Computed values

r2SCAN on r2SCAN+rVV10 geometries run on β-Si3N4 (0001) facet functionalized with NH2 at 6.0/nm² and NH at 6.0/nm², surface N atom (bonded to 2 Si, and to Si of the adsorbate; 1.3 Å below the adsorbate-free surface's top heavy atom) beside the adsorbed product of the step N-H* + N-SiCl3* → (N)2SiCl2* + HCl (earlier: SiCl4 binds at N-H and loses Cl as HCl), coverage 0.67 per nm² (remark: the product may have lower forms) finished: Bader charge on N in the ground state = -2.29 e, final-state Bader charge of N, including the core-hole charge = -1.72 e
r2SCAN on r2SCAN+rVV10 geometries run on α-cristobalite SiO2 (101) with silanol number αOH = 4.9 nm⁻² (single silanols), N atom (in C16H41N4Nb; bonded to C and Nb) of reacted Nb(NtBu)(NEt2)3 (turned into C16H41N4Nb (with H2 from the slab, on O)), coverage 0.61 per nm² (remark: other products may be lower) finished: Bader charge on N in the ground state = -1.16 e, final-state Bader charge of N, including the core-hole charge = -1.07 e, screening electrons gained by the adsorbate with the core hole (Bader count, which overstates charge transfer) = 0.15
r2SCAN on r2SCAN+rVV10 geometries run on clean Ru(0001), N atom (in C2H5N; bonded to 2 C, and to 2 Ru of the surface) of the adsorbed product of the step NMe2* → MeN=CH2* + H* (earlier: NMe2 is adsorbed alone), coverage 0.99 per nm² (remark: the product may have lower forms) finished: Bader charge on N in the ground state = -1.12 e, final-state Bader charge of N, including the core-hole charge = -1.14 e, screening electrons gained by the adsorbate with the core hole (Bader count, which overstates charge transfer) = 0.79
r²SCAN run on an extra N atom in amorphous Ta36Si14N50, in one cell, at the most stable site, with nearby atoms Si 1.76, Ta 2.03, Ta 2.10, Ta 2.25 Å away (remark: a learned potential made the glass) finished: Bader effective charge of N = -1.81 e, partial atomic volume Ω_N (rough estimate) = 5.2 Å³, maximum host-atom displacement (Ta atom) = 1.46 angstrom
r2SCAN on r2SCAN+rVV10 geometries run on pristine surface of amorphous InGaZnO4, N atom (bonded to 2 C and Ta, and to Ga of the surface) of intact adsorbed Ta(NMe2)5, coverage 0.86 per nm² (remark: one small patch, and a learned potential made the glass; partly dissociated, with a bond stretched by over 18%; at best metastable, as a reacted form is lower; a bond of the surface opens) finished: Bader charge on N in the ground state = -1.24 e, final-state Bader charge of N, including the core-hole charge = -1.18 e, screening electrons gained by the adsorbate with the core hole (Bader count, which overstates charge transfer) = 0.26
r2SCAN on r2SCAN+rVV10 geometries run on clean AlN(10-10) surface, surface N atom (bonded to 3 Al, and to Al of the adsorbate; level with the adsorbate-free surface's top heavy atom; one of 2 alike) beside reacted AlMe3 (split into C2H6Al (on Al and N) and CH3 (on Al)), coverage 1.08 per nm² (remark: other products may be lower) finished: Bader charge on N in the ground state = -2.41 e, final-state Bader charge of N, including the core-hole charge = -1.77 e, CLS_max − CLS_min for N 1s over like atoms (initial state) = 0.23 eV
r²SCAN run on monoclinic HfO2(010) slab contacted on both sides by TiN(001), with a surplus of 7.5 O atoms nm⁻², N atom (bonded to 5 Ti at 1.98 to 2.42 Å; 0.3 Å into the electrode from the electrode's outer plane) in a stack (remark: one small model of the interface) finished: Bader charge on N in the ground state = -1.58 e
r2SCAN on r2SCAN+rVV10 geometries run on clean TiN(100) surface, surface N atom (bonded to 5 Ti, and to N of the adsorbate; level with the adsorbate-free surface's top heavy atom) beside reacted NF3 (split into N (on N and Ti) and 3 × F (on Ti)), coverage 0.86 per nm² (remark: other products may be lower) finished: Bader charge on N in the ground state = -1.20 e, final-state Bader charge of N, including the core-hole charge = -1.10 e
r2SCAN on r2SCAN+rVV10 geometries run on Si(100)-(2×1), with one Cl on each dimer atom, N atom (bonded to H and 2 C) of intact adsorbed imidazole, coverage 0.85 per nm² (remark: a bond of the surface opens; less sure, as electrons probably drifted into a level that the hole pulls down) finished: final-state Bader charge of N, including the core-hole charge = -1.26 e, screening electrons gained by the adsorbate with the core hole (Bader count, which overstates charge transfer) = 0.27
r2SCAN on r2SCAN+rVV10 geometries run on clean Si-Co-Si trilayer-terminated CoSi2(111), N atom (bonded to 2 C and Zr, and to Si of the surface; one of 3 alike) of intact adsorbed ZrCp(NMe2)3, coverage 0.91 per nm² finished: Bader charge on N in the ground state = -1.49 e, final-state Bader charge of N, including the core-hole charge = -1.33 e, screening electrons gained by the adsorbate with the core hole (Bader count, which overstates charge transfer) = 0.57, CLS_max − CLS_min for N 1s over like atoms (initial state) = 0.05 eV
r2SCAN on r2SCAN+rVV10 geometries run on bare β-Mo2N(001), surface N atom (bonded to 6 Mo; 2.3 Å below the surface's top heavy atom; one of 8 alike) finished: Bader charge on N in the ground state = -1.52 e, final-state Bader charge of N, including the core-hole charge = -1.33 e
r2SCAN on r2SCAN+rVV10 geometries run on clean Al(111), N atom (bonded to 2 C and Hf; one of 2 alike) of intact adsorbed Hf(NMe2)4, coverage 0.91 per nm² finished: Bader charge on N in the ground state = -1.28 e